Calculated properties

Compound & Space group & System & Theory & Remark & Result \\
\hline
the aqueous cleavage of the Si-O bond of Si(OSiH3)2(NH2)-OSiH3 (a cluster model of silicon oxynitride) by HF with H3O⁺ & - & 3 further explicit waters, etchant at 1 mol/L, its parts already together, an alternative to the lowest path found, associative path & LC-ωPBE-D3(BJ)/SMD//B3LYP-D4 & this method missed its lab check & Gibbs free energy of activation ΔG‡ at 25 °C for the greatest climb from the reactants or any previously reached minimum 49.1 kJ mol⁻¹ \\
shorted metal-ferroelectric-metal structure of Pca2_1 ZrO$_2$(001) with N-terminated TaN(111) as top and bottom electrodes & - & 8 cation planes thick, rock-salt TaN strained to fit the film, abrupt single-domain model, polarization counted from cubic fluorite, polarity named as it started, at the interface that the polarization points away from & r²SCAN+rVV10 & not checked against measurements; the film didn't stay uniform, so its phase and any polarization are only the starting ones; an electrode reconstructed; the film reconstructed here & areal density of O(film)–Ta(electrode) contacts 7.5 per nm²; minimum distance between O in the film and Ta in the electrode 1.91 Å; average length of interfacial contacts between O atoms of the film and Ta atoms of the electrode 1.96 Å; areal density of Zr(film)–Ta(electrode) contacts 10.0 per nm²; minimum distance between Zr in the film and Ta in the electrode 3.21 Å; average length of interfacial contacts between Zr atoms of the film and Ta atoms of the electrode 3.69 Å \\
a-In-Ga-O (cation ratio In:Ga = 3:1) & - & O atom (bonded to 4 In at 2.15 to 2.24 Å), defect-free, quenched sample 4 & r²SCAN with semicore states & such values missed their lab check; a learned potential made the glass & ¹⁷O C_Q 1.86 MHz \\
chlorine atom replacing sulfur in a free-standing 2H-MoS$_2$ monolayer & - & - & r²SCAN+rVV10 + spin-orbit coupling & such values missed their lab check & (0/+) donor level above the valence band 1.12 eV; (0/+) donor level below the conduction band 0.61 eV; (+1/0) charge transition level relative to the vacuum level -5.01 eV; (−/0) acceptor level above the valence band 1.97 eV; (−/0) acceptor level below the conduction band -0.24 eV; (0/-1) charge transition level relative to the vacuum level -4.16 eV \\
an extra Ba atom in amorphous Al2O3 & - & charge +2, mean over cells & PBEsol on r²SCAN geometries & not checked against measurements; a learned potential made the glass; a lower path may be missing & barrier to diffuse 10 Å from its lowest-energy site 5.19 eV \\
aqueous cleavage of the Si-H bond of Si(SiH3)3-H (a cluster model of silicon) by HF with acetic acid & - & 3 further explicit waters, etchant at 1 mol/L, its parts already together, direct path with no adduct & r²SCAN-D4/SMD//B3LYP-D4 & this method missed its lab check & Gibbs free energy of activation ΔG‡ at 25 °C for the greatest climb from the reactants or any previously reached minimum 81.1 kJ mol⁻¹; base-10 logarithm of the per-bond Eyring rate in s⁻¹ at 25 °C and a pre-associated etchant concentration of 1 mol L⁻¹ -1.4 \\
gaseous Cl2O⁺ & - & doublet, cation of: dichlorine monoxide & ωB97X-D3(BJ) & - & center-to-ligand O-Cl separation 1.619 Å; θ(Cl–O–Cl) 118 ° \\
N_O in amorphous In-Ga oxide (In:Ga = 1:2) & - & at an O site originally bonded to Ga at 1.79 Å, Ga at 1.83 Å, Fermi level at the conduction band minimum, against ½N2 and ½O2 & HSE06 (relaxed in HSE06) & a learned potential made the glass; not checked against measurements, and a related check on crystals missed; one site in one model & defect formation energy E^f[X^q] for q = +1 5.43 eV; defect formation energy E^f[X^q] for q = 0 4.60 eV; defect formation energy E^f[X^q] for q = -1 3.56 eV \\
F_O in amorphous In-Zn oxide (In:Zn = 1:1) & - & at an O site originally bonded to Zn at 1.93 Å, Zn at 1.95 Å, In at 2.05 Å, Zn at 2.18 Å & HISS & a learned potential made the glass; not checked against measurements; one site in one model; includes a lasting rearrangement of the glass & (−/+) transition level below the conduction band -2.15 eV \\
surface-bound Mo(c-C(CHCH$_3$)CHCHCHCH) on Mo (110) & - & - & rev-vdW-DF2 & this method missed its lab check & formation energy with Mo(s), CH$_4$(g) and H$_2$(g) as reference states 5.72 eV \\
Ga$_2$Se$_3$ monolayer (α-In$_2$Se$_3$ prototype) & - & at +4% biaxial strain, relaxed from a polar start, fourfold metal below and sixfold above & r2SCAN & not checked against measurements; another form is lower than the polar one & E$_v$ vs. top-surface vacuum level -6.620 eV; energy of the conduction band bottom with the top-side vacuum level set to zero -5.509 eV \\
first transition state in the aqueous cleavage of the Si-O bond of Si(OSiH3)2(CH3)-OSiH3 (a cluster model of a low-k organosilicate) by NH2O⁻ & - & 3 further explicit waters, etchant at 1 mol/L, associative path; at this point: Si-O forms & ωB97M-V/SMD//B3LYP-D4 & - & Wiberg bond index of the Si–O bond to the leaving group 0.71; intrinsic atomic orbital (IAO) charge on the Si center 1.79 e; leaving-oxygen IAO charge -1.00 e; Wiberg bond index of the forming Si–O bond 0.12 \\
NO$_2$ adsorbed on hydroxylated α-Al$_2$O$_3$(0001) with 15.3 × 10¹⁴ bridging OH per cm² & - & coverage 0.73 per nm², intact & r²SCAN+rVV10 & not checked against measurements & adsorbate binding energy E$_b$ (more negative = stronger binding) -0.37 eV \\
RhCl(PF3)2 adsorbed on Rh(111) precovered with 6.4 CH3 per nm² & - & 1.57 nm² cell & RPBE//rev-vdW-DF2 & the same calculation in rev-vdW-DF2 missed its lab check on clean surfaces & adsorption energy ΔE$_{ads}$ (exothermic negative) -0.51 eV \\
HI adsorbed on Al-terminated θ-CuAl2(001) & - & - & rev-vdW-DF2 & this method missed its lab check; some starts fell apart, so it may be short-lived & adsorption energy ΔE$_{ads}$ (exothermic negative) -0.33 eV \\
amorphous In-Ga-Zn-O (In:Ga:Zn = 1:1:4) & - & O atom (of a hydroxyl; neighbours Zn at 1.99 Å (which has 4 O), Zn at 2.04 Å (5 O), Zn at 2.14 Å (5 O); H at 0.984 Å; 0.98 Å from the defect) at interstitial H (charge +1; as a hydroxyl; nearest metals Zn at 2.3 Å, Zn at 2.4 Å, Zn at 2.4 Å, Zn at 2.6 Å and Zn at 2.7 Å), 1 eV broadening, energy scale calibrated to ZnO's measured peak & r²SCAN with a full core hole & such values missed their lab check; a learned potential made the glass; includes a lasting rearrangement of the glass & O K-edge onset energy (σ = 0.25 Mb) 533.97 eV; E$_{centroid}$ (O K-edge XAS, 528–548 eV) 539.42 eV; O K-edge XAS peak position (1st of 2 peaks) 537.1 eV; O K-edge photoabsorption peak location (no. 2 of 2) 538.3 eV \\
w-Ga$_{0.75}$Sc$_{0.25}$N:Gd with Gd at 16.7% of cation sites & - & stress-free, one quasi-random Ga28Sc12Gd8N48 cell & r²SCAN+rVV10 & - & effective coordination number of nitrogen 3.7; average bond length l$_{av}$ of N 2.019 Å \\
Si(100)-(2×1):Cl with one Cl on each dimer atom & - & etch step (*Ge)2SiCl2 + Cl(g) → (*Ge)SiCl3 + *Ge• (Cl• breaking the Si-Ge back bond, from the Si side; once the site has reacted with 1 Cl2; Ge in place of two of the site's Si neighbours), 1.18 nm² cell & r²SCAN+rVV10 & includes the strain of a crowded layer; the path was followed in a higher electronic state & bond length of the newly formed Si–Cl bond in the product state 2.04 Å \\
gas-phase dissociative electron attachment e⁻ + Me2S2 → CH3SSCH2 + H⁻ & - & parent molecule: dimethyl disulfide & CCSD(T)//ωB97X-D3(BJ) & not checked against measurements & thermochemical threshold at 0 K 3.33 eV \\
O vacancy in amorphous In–Ga–Zn–O with a cation ratio In:Ga:Zn of 1:4:1 & - & 174-atom sample no. 5 & r²SCAN + transition-state theory & a learned potential made the glass; not checked against measurements & log10 D$_{eff}$ [cm²/s] (T = 100 °C, E$_F$ = CBM, trapping at q = 0) -19.4; log10 D$_{eff}$ [cm²/s] (T = 200 °C, E$_F$ = CBM, trapping at q = 0) -15.7; log10 D$_{eff}$ [cm²/s] (T = 300 °C, E$_F$ = CBM, trapping at q = 0) -13.3; log10 D$_{eff}$ [cm²/s] (T = 400 °C, E$_F$ = CBM, trapping at q = 0) -11.7 \\
the aqueous conversion of [Al(C6H4O2)(H2O)4]⁺ (octahedral, singlet, ligand bound by 2 phenolic O) to [Al(C6H5O2)(OH)(H2O)4]⁺ (octahedral, singlet, ligand bound by 1 phenolic O, protonated at phenolic O) & - & balanced by liquid water; ligand, in any protonation state: catecholate & r²SCAN-D4/SMD//B3LYP-D4 with no outer waters & not checked against measurements & Gibbs energy change under standard-state conditions at 25 °C 32.7 kJ mol⁻¹ \\
clean GaP(110) surface & - & reaction Al(CH3)3(g) → Al(CH3)2* + CH3* (dissociative adsorption; Al(CH3)2 goes to the P atom and CH3 to the Ga atom) at two bonded surface atoms (bare Ga and bare P), 1.25 nm² cell & r²SCAN+rVV10 & - & d(Al–P) of the new bond in the product 2.35 Å; d(C–Ga) of the new bond in the product 1.97 Å \\
a-SiO$_2$ functionalized with OH at 4.1 groups/nm² & - & F atom (in a molecule with no bond to the surface; bonded to C; one of 3 alike) of intact adsorbed CF3COOH, coverage 0.69 per nm² & PBEsol ΔSCF on r²SCAN+rVV10 geometries & its lab check passed, but had no case like this; one small patch, and a learned potential made the glass; the surface is metastable, as it has a lower form & F 1s binding energy (referenced to the vacuum level of the adsorbate-free surface, calibrated to one measured line) 693.70 eV \\
one Rh atom on free-standing pristine graphene, at 2% biaxial tension & - & - & HSE06+rVV10 on r²SCAN+rVV10 geometries & not checked against measurements & permeation barrier across the sheet, referenced to the landing site 8.67 eV \\
SrNi$_2$Ge & P6$_3$/mmc & - & TASK & not checked against measurements & G/A (ballistic) across (0001) 0.166 ×10¹⁵ S/m²; G/A (ballistic) across (10$\bar{1}$0) 0.878 ×10¹⁵ S/m²; G/A (ballistic) across (11$\bar{2}$0) 0.865 ×10¹⁵ S/m²; G/A (ballistic) across (10$\bar{1}$1) 0.834 ×10¹⁵ S/m²; orientation-averaged ballistic conductance per unit area 0.695 ×10¹⁵ S/m² \\
amorphous In-Ga-Zn oxide (In:Ga:Zn = 5:1:6) & - & O atom (bonded to 2 In and 2 Zn; 3.20 Å from the defect) at an O vacancy (charge +2; the missing O was bonded to 3 In and 1 Zn; nearest metals In at 2.4 Å, In at 2.5 Å, Zn at 2.7 Å, In at 2.9 Å and Zn at 3.1 Å) & r2SCAN & not checked against measurements; a learned potential made the glass; without the cell's charged background, about 0.2 eV higher per unit of positive charge; with the core hole its sign may differ & ΔE$_B$(O 1s, initial state) with respect to the pristine-film O average 0.34 eV; defect-induced initial-state shift in the O 1s binding energy of the same atom 0.07 eV \\
Ni adatom on Ni(110) & - & - & r²SCAN+rVV10 & this method missed its lab check on barriers & lowest hopping diffusion barrier 0.361 eV; hopping diffusion barrier along the second easiest direction 1.320 eV; activation energy for adatom exchange with a surface atom 0.461 eV \\
amorphous HfO$_2$ with 6.7 OH per 100 Å² of surface & - & reaction HfCl4 → HfCl3* + Cl* at a full inhibitor layer of butylphosphonic acid (bound by BuPO3H2 + OH* → PC4H10O3* + H2O; 3.3 per nm²), 1.19 nm² cell, gas at 10 Pa & transition-state theory on ωB97M-V//r²SCAN+rVV10 & not checked against measurements; a lower path may exist; from a constrained structure, not a true saddle; one patch of a glass that a learned potential made; the product can fall back, so it assumes a further step that takes 1 s; the top may be a constrained point on the way into the layer; with estimated vibrations & log10 of the net turnover frequency in s⁻¹ at 150 °C, neglecting competing reactions -2.1; log10 of the net turnover frequency in s⁻¹ at 250 °C, neglecting competing reactions -1.1; log10 of the net turnover frequency in s⁻¹ at 350 °C, neglecting competing reactions -2.1 \\
amorphous InGaZnO4 (cooled at 270 K/ps) & - & O atom (bonded to 2 In and 1 Ga; to 2 In, 1 Ga and 1 Zn without the defect; 3.33 Å from the defect) at an O vacancy (charge +2; the missing O was bonded to 2 In, 1 Ga and 1 Zn; nearest metals In at 2.3 Å, Zn at 2.5 Å, In at 3.0 Å, Ga at 3.3 Å and Ga at 3.4 Å) & r2SCAN & such values missed their lab check; a learned potential made the glass; includes a lasting rearrangement of the glass & ¹⁷O C_Q 5.32 MHz; asymmetry η$_Q$ of the quadrupole coupling tensor 0.22 \\
Ge & - & vacancy–H complex (V$_{\mathrm{Ge}}$–H$_{\mathrm{i}}$), at the measured lattice, charge -3, C3v symmetry, local vibrational mode: the highest of 2, mainly a stretch of Ge-H & r2SCAN & the cell may be too small & harmonic wavenumber 2017 cm⁻¹; harmonic mode frequency ω (64-site supercell, Brillouin zone sampled at one point) 1923 cm⁻¹; harmonic LVM frequency ω after D-for-H substitution at the defect 1435 cm⁻¹ \\
all-amorphous HfO$_2$-on-InGaZnO$_4$ stack & - & O atom (bonded to 3 Hf at 2.09 to 2.22 Å and 1 Zn at 2.17 Å; 1.5 Å into the amorphous HfO2 from the interface) in a stack & r²SCAN ΔSCF on HSE06 geometries & atoms' shifts narrowly missed their lab check; one small model of the interface; the band offset between the layers probably has the wrong sign & O 1s BE shift (reference: mean peak position inside the amorphous InGaZnO$_4$ film) -0.29 eV \\
bilayer-stepped 4H-SiC(000$\bar{1}$), otherwise H-saturated & - & reaction SiCl2(g) + CH3* → CH2(SiHCl2)* (insertion in a surface bond) at a surface Si atom at a step's edge, a neighbouring Si bears H, 2.62 nm² cell & r²SCAN+rVV10 & - & transition-state interatomic distance of the Si–C bond made in the reaction 2.19 Å; transition-state interatomic distance of the Si–H bond made in the reaction 1.50 Å; R(C-H) in the transition-state geometry, bond broken 1.62 Å; lower bound on ν‡ (imaginary mode, absolute value) 1310 cm⁻¹ \\